GGA-PBEsol predicts that a (100)-oriented surface of tetragonal Pt$_{2}$Si (7.9 Å film) has a density of states within about 0.2 eV of the Fermi level of 0.563 states/eV per atom.
vdW-DF2 predicts that a (100)-oriented surface of LaCo$_{2}$B$_{2}$ (space group I4/mmm, no. 139) (7.1 Å film) has a density of states within about 0.2 eV of the Fermi level of 0.711 states/eV per atom.
GGA-PBE predicts that TiMo$_{5}$ (space group P2/m, no. 10) has a density of states within about 0.2 eV of the Fermi level of 0.624 states/eV per atom.
GGA-PBEsol predicts that a (100)-oriented surface of CaAg (space group Cmcm, no. 63) (8.1 Å film) has a density of states within about 0.2 eV of the Fermi level of 0.593 states/eV per atom.
GGA-PBEsol predicts that the (010) surface of Sb2Te3 (space group Immm) (6.2 Å film) (remark: doubtful) has a density of states within about 0.2 eV of the Fermi level of 0.476 states/eV per atom.
GGA-PBE predicts that AlB2-type VB$_{2}$ (space group P6/mmm, no. 191) has a density of states within about 0.2 eV of the Fermi level of 0.414 states/eV per atom and a mean Fermi velocity of 4.857 10⁵ m/s.
LDA+SOC gives an isolated sheet of NbS$_{2}$ (space group P6$_{3}$/mmc, no. 194) (1 layer) a density of states within about 0.2 eV of the Fermi level of 0.854 states/eV per atom.
LDA predicts that the (110) surface of LiCrRu2 (space group Fm-3m) (10.3 Å film) (remark: doubtful) has a density of states within about 0.2 eV of the Fermi level of 0.986 states/eV per atom.